Formula; Symmetry; Theory; Electrical resistivity at 300 K [micro-ohm cm]
La2IrNi2; Immm; r²SCAN; 90.1
ScZrZn2; P4/mmm; PBEsol; 53.8